Computed values

Tl<sub>4</sub>LiF<sub>5</sub> (I4/m, No. 87) by r2SCAN meta-GGA -> electron effective mass 0.42 m_e
LiAg<sub>2</sub>BF<sub>6</sub> (P1, No. 1) by r2SCAN meta-GGA -> electron effective mass 0.80 m_e